First-principles data

r2SCAN molecular dynamics gives the recoil ejection of SiF from the surface of F-modified (100) Si (2×1 reconstruction, starting termination of one Cl per dimer atom, 5.1 F-for-Cl substitutions per nm²) (one run with SiF recoiling as a unit at an initial 8.482 eV along the outward normal, bound to the surface by 3 Si–Si bonds, its Si starting 1.93 Å below the uppermost atom, 1.18 nm² supercell at 0 K) a maximum magnitude of the restoring force acting on the outgoing SiF of 4.68 eV/Å, a SiF height relative to its initial position at maximum force of 1.19 Å, an outgoing polar angle θ_out of SiF at the point of escape of 27 deg, a lateral KE of the ejected SiF as it comes clear of 0.18 eV, a rotational and vibrational kinetic energy of SiF on leaving the surface of 0.09 eV and a total kinetic energy of the slab atoms at the moment the SiF comes clear of 0.81 eV.